DFT results

Cs2Pb2I4ClBr in Amm2 was studied in BEEF-vdW (remark: doubtful: the cell and its end members may not have kept one structure), where its energy of mixing from Cs2Pb2Cl5Br and Cs2Pb2I5Br in the Amm2 structure equals 6.246 meV/atom.